DFT results

r2SCAN+rVV10 run on α-AlF3(11-20), ligand transfer F* + SiHCl(CH3)2 → Cl* + SiHF(CH3)2, which hands Cl to a top Al atom (originally bonded to 5 F), 1.39 nm² cell (remark: the ligand ends on another atom) finished: Cl-Al distance in the product between the atoms that were meant to bond = 3.57 Å